Calculated properties

According to DFT-PBEsol, orthorhombic La2InSi in Amm2 has a Poisson's ratio (Voigt–Reuss–Hill average) of 0.297, a longitudinal sound velocity v_l (polycrystalline) of 3.933 km s⁻¹, a polycrystalline transverse sound velocity of 2.113 km s⁻¹ and an elastic-constant Debye temperature T_D of 230.9 K.